Computed values

| Formula | Symmetry | System | Theory | Surface energy [J/m²] |
|---|---|---|---|---|
| Cs4 F1 P1(100) surface | Pmn21 | 11.4 Å slab | WC | 0.26 |